Calculations on a neutral Al-on-Ti antisite in TiMoAuAl in Pmmm (32-atom cell, from the pure elements) with GGA-PBEsol yield a formation energy E_f of 0.38 eV. With rVV10, we obtain for a neutral Ti vacancy (VTi) (10-fold site) in Ti3Te2 in I4/mmm, #139 (45-atom supercell, Ti-rich conditions) a formation energy E_f of 2.23 eV. With r²SCAN, we obtain for a neutral Ge vacancy (next to 4 Si) in Ge3Si7C2 in Cm (36-atom cell, from the pure elements) a formation energy E_f of 2.31 eV. Calculations on a neutral Nb antisite on the Ta site (NbTa) (site 1 of 3) in Mo6NbTa5 in Immm, #71 (24 atoms per supercell, pure elements as reference) with GGA-PBEsol yield a formation energy E_f of 0.13 eV. Calculations on a neutral Ga vacancy (VGa) in GaCaI3 in C2/m, #12 (30 atoms per supercell, pure elements as reference) with GGA-PBEsol yield a formation energy E_f of 0.76 eV. Calculations on a neutral Ga antisite on the In site (GaIn) in ordered In0.25Ga0.75N in I-42m, #121 (32 atoms per supercell, pure elements as reference) with PET-MAD-S 1.6 (machine-learned potential) yield a formation energy E_f of -1.09 eV. With r²SCAN+D3(BJ)-ATM+SOC, we obtain for a neutral Ga antisite on the Zr site (GaZr) (next to 3 Bi, 2 Ga and 10 Zr) in Bi3Ga3Zr10 in P-62m, #189 (32 atoms per supercell, pure elements as reference) (remark: doubtful: it includes the strain energy of another functional's geometry) a formation energy E_f of 0.68 eV. Calculations on a neutral C antisite on the N site (CN) (site 3 of 3) in Nb4Ta4CN3 in P3m1, #156 (48 atoms per supercell, pure elements as reference) with GGA-PBEsol yield a formation energy E_f of 0.82 eV.